Calculated properties

r²SCAN+rVV10 gives the (1 0 5) surface of NaPb₂Se₃ (space group Immm) a vacuum work function of 5.00 eV.
r2SCAN predicts that the (1 0 0) surface of LiNb₂O₅ (space group Cmcm) has a vacuum work function of 3.74 eV.
r2SCAN predicts that the (1 1̄ 0) surface of Fe₁₉Si₁₂O₄₈ (space group P1̄) has a vacuum work function of 5.61 eV.
r2SCAN predicts that the (011) surface of La2Ru (space group Pnma) has a vacuum work function of 2.46 eV.
r2SCAN gives the (210) surface of TiIrSi (space group Pnma) a vacuum work function of 4.65 eV.
PBEsol gives the (1 2 3) surface of Sc₅Ni₄Si₆ (space group Immm) (non-spin-polarized) a vacuum work function of 4.12 eV.
r2SCAN gives the (101̄1) surface of Fe₃In₂ (space group R3̄m) a vacuum work function of 4.41 eV.
r2SCAN predicts that the (123̄2) surface of PtSi₆₄ (space group R3̄m) has a vacuum work function of 4.95 eV.
r2SCAN gives the (111) surface of ScCu6Si2 (space group P4/mmm) a vacuum work function of 4.42 eV.
rev-vdW-DF2 predicts that the (1 0 3̄) surface of ZrTe₂S (space group P2₁/m) has a vacuum work function of 4.87 eV.
r2SCAN predicts that the (101̄1) surface of Hf₄GaN₂ (space group P6₃/mmc) has a vacuum work function of 3.81 eV.
r2SCAN gives the (501) surface of Nb4Ni4Si7 (space group I4/mmm) (no spin) a vacuum work function of 4.53 eV.